First-principles data

Q: What does PET-OMat-S (machine-learned potential) give for Cd5ZnP2BiAs in Amm2 (remark: doubtful: the cell and its end members may not have kept one structure)?
A: The excess enthalpy over a mechanical mixture of Cmmm Cd5ZnP2As2 and Cmmm Cd5ZnP2Bi2 is -7.988 meV per atom.